Calculations on a LaSbO4(0 0 1) slab (C2/c, no. 15) (4.1 Å thick film) with r2SCAN meta-GGA yield a surface energy of 0.80 J/m².

With r2SCAN+rVV10, we obtain for a Cd4HgS4Te(1 0 0) slab (Imm2, no. 44) (4.2 Å thick film) (remark: doubtful: it includes the strain energy of another functional's geometry) a surface energy of 0.40 J/m².

With r2SCAN+SOC, we obtain for the (10-10) surface of Au5CuSn6 (P-31m) (19.3 Å film) (remark: doubtful: it includes the strain energy of another functional's geometry) a surface energy of 0.70 J/m².

With HSE06 hybrid DFT, we obtain for the (001) surface of NiGe (P4/nmm) (4.8 Å film) (remark: doubtful: it includes the strain energy of another functional's geometry) a surface energy of 1.15 J/m².

Calculations on a FeCoNi2(11-20) slab (P-3m1, no. 164) (4.9 Å thick film) with HSE06 hybrid DFT (remark: doubtful: it includes the strain energy of another functional's geometry) yield a surface energy of 1.59 J/m².

Calculations on an InGa4P4As(11-20) slab (R3m, no. 160) (7.9 Å thick film) with SG4 (remark: doubtful: it includes the strain energy of another functional's geometry) yield a surface energy of 0.70 J/m².

Calculations on the (010) surface of K2Li3Br5 (C2/m) (6.3 Å film) with HSE06 hybrid DFT yield a surface energy of 0.21 J/m².

Calculations on a CsHgFCl2(0 1 0) slab (P21/m, no. 11) (4.5 Å thick film) with HSE06 hybrid DFT (remark: doubtful: it includes the strain energy of another functional's geometry) yield a surface energy of 0.07 J/m².